amorphous indium gallium zinc oxide with an atomic ratio of In:Ga:Zn = 2:1:1, Ga atom (bonded to 4 O; 3.50 Å from the defect) at an O vacancy holding one H (charge -1; as H on metal; the missing O was bonded to 1 In, 1 Ga and 2 Zn; nearest metals In at 1.8 Å, Zn at 2.0 Å, Zn at 2.3 Å, Ga at 2.7 Å and Ga at 3.5 Å) | r2SCAN meta-GGA (remark: not checked against measurements; a learned potential made the glass; it may ionize in a larger cell; metals trap two of the electrons, and in HSE06 such forms are almost never as stable as charge +1; without the cell's charged background, about 0.2 eV higher per unit of positive charge; with the core hole its sign may differ) | initial-state Ga 1s core-level binding energy shift relative to the Ga average in the defect-free film: -0.07 eV | change in the atom's initial-state Ga 1s binding energy on introducing the defect: 0.03 eV
wurtzite MgO with 3 Be for Mg in 16 formula units, one quasi-random cell, stress-free | GGA-PBEsol (remark: not checked against measurements; the wurtzite cell's phonons weren't tested) | energy relative to the rock-salt phase: 44.2 meV per formula unit
Ag_Ni at the Σ3 (112)[1-10] STGB in CsCl-type NiAl, substituting for Ni 1.3 Å from the boundary plane, one solute atom per 0.80 nm² | r2SCAN meta-GGA (remark: not checked against measurements) | bulk-to-segregation-site energy difference for the solute, substitutional in bulk NiAl as reference (negative = exothermic segregation): -0.35 eV
a single Rh adatom on monolayer MoSe2, unreacted with the surface | rev-vdW-DF2 (remark: the same calculation in r2SCAN+rVV10 missed its lab check) | energy gain on adsorption of an isolated atom, E(slab) + E(free atom) − E(adatom/slab): 3.00 eV
SrTiO3 (perovskite, 4 f.u. cell, 1 Zn in place of Sr), stress-free, space group Pm | r2SCAN+rVV10 (remark: not checked against measurements) | effective CN of Sr atoms: 9.3 | largest Sr displacement magnitude u_max from ideal positions: 0.30 Å | average distance from Ti to its bonded neighbors: 1.930 Å | minimum bond length around Ti: 1.791 Å | effective CN of Ti atoms: 5.2 | largest Ti displacement magnitude u_max from ideal positions: 0.27 Å
Cr(acac)3 adsorbed on α-cristobalite SiO2(101) with 4.9 single silanols per nm², coverage 0.61 per nm², intact | r2SCAN+rVV10 (remark: this method missed its lab check) | adsorbate binding energy Eb (more negative = stronger binding): -1.49 eV
rhombohedral BaTiO3 (R3m), Al on Ti's site | HSE06 hybrid DFT (remark: not checked against measurements) | maximum stable charge state: 1 e | lowest thermodynamically stable charge state: -1 e
(0001) face of beta-Si3N4 carrying 6.0 NH2 sites and 6.0 NH sites per nm², band of the scissor of NH2 bonded to Si (one mode per cell) at the reacting site after the step N-H* + SiMe3Cl → N-SiMe2Cl* + CH4, 1.5 nm² cell | r2SCAN+rVV10 (remark: such values missed their lab check in r2SCAN+rVV10; the product may have lower forms) | harmonic frequency: 1539 cm-1 | harmonic wavenumber with deuterium substituted for hydrogen: 1145 cm-1
bare Mo(110), ordered monolayer of the carboxylic acid C19H38O2 (R-COOH → RCOO* + ½ H2, R = octadecyl), 4.77 molecules per nm², 1 per cell | rev-vdW-DF2 (remark: this kind of calculation missed its lab check; a carboxylate has bent over, and binds through its carbon too) | adlayer thickness from the outermost atom of the uncoated surface to that of the adsorbates, disregarding hydrogen: 20.9 Å
amorphous InGaZnO4 cooled from the melt at 3 K/ps, Zn atom (bonded to 4 O; 3.94 Å from the defect) at an O vacancy holding one H (charge -1; as H on metal; the missing O was bonded to 1 Ga and 3 Zn; nearest metals Zn at 2.0 Å, Ga at 2.0 Å, In at 2.1 Å, Zn at 2.8 Å and Ga at 2.9 Å) | HSE06 on r2SCAN geometries (remark: such values missed their lab check; a learned potential made the glass; metals trap two of the electrons, and in HSE06 such forms are almost never as stable as charge +1) | ⁶⁷Zn quadrupolar coupling constant C_Q: 19.7 MHz
a regular O atom near the interface of amorphous SiO2 on amorphous InGaZnO4 (model 2), 2.3 Å into the amorphous InGaZnO4 from interface 1, total charge +1, reaction: O-H → H on another O, sought towards the channel's middle | HSE06 + transition-state theory with a kT/h prefactor (remark: one path at one site in one model; not checked against measurements) | base-10 logarithm of the zero-point-corrected forward rate in s⁻¹ at 125 °C: -2.7 | base-10 logarithm of the zero-point-corrected forward rate in s⁻¹ at 400 °C: 3.9 | log10(k_rev/s⁻¹) with zero-point energy correction at 125 °C: 6.4 | log10(k_rev/s⁻¹) with zero-point energy correction at 400 °C: 9.3
amorphous oxide of In and Ga in the atomic ratio 1:1, O atom (bonded to 3 In and 1 Ga; 3.37 Å from the defect) at an O vacancy (charge 0; the missing O was bonded to 3 In; nearest metals In at 1.7 Å, In at 1.9 Å, In at 2.6 Å, Ga at 3.4 Å and Ga at 3.5 Å) | LAK on r2SCAN geometries (remark: such values missed their lab check; a learned potential made the glass; the sign means little, as η is near 1) | nuclear quadrupole coupling constant C_Q of ¹⁷O: -2.40 MHz
zinc-blende boron phosphide, substitutional Cl on the P site, charge +2 | HSE06 hybrid DFT (remark: from a small supercell, whose images affect the defect strongly) | Cl self-force constant (same in all directions): 6.4 eV/Å²
reaction intermediate for cleavage of the Si–O bond in Si(OSiH3)3-OH (SiO2 cluster model) by H2SO4 in aqueous solution, 3 further explicit waters, etchant at 1 mol/L, its parts already together, associative path; at this point: adduct | ωB97M-V/SMD//B3LYP-D4 | Si-O Wiberg bond order (bond to the leaving group): 0.32 | intrinsic atomic orbital partial charge on the central silicon atom: 1.88 e | leaving-oxygen IAO charge: -0.69 e
atomic Br adsorbed on clean Si(100)-p(2×2) with buckled dimers, coverage 0.85 per nm² | r2SCAN+rVV10 (remark: this method missed its lab check) | adsorbate binding energy Eb (more negative = stronger binding): -3.55 eV | adsorption energy relative to ½ Br2: -2.38 eV
VN(001)/P4mm-KNbO3(001)/VN(001) capacitor under short-circuit boundary conditions, 17 cation planes thick, ending in NbO2, rock-salt VN strained to fit the film, abrupt single-domain model | spin-polarized r2SCAN+rVV10 on geometries relaxed without spin (remark: the same calculation in HSE06 missed its lab check; sensitive to the k-mesh; carriers spilled into the film in r2SCAN+rVV10, so barriers and fields reflect a pinned band edge, not the interface) | electron barrier height for polarization directed away from the interface: -0.34 eV | conduction-band offset from the electrode Fermi level (P toward the interface): -0.36 eV | hole injection barrier at the electrode from which the polarization points away: 2.32 eV | hole barrier Φh at the interface with positive bound polarization charge: 2.34 eV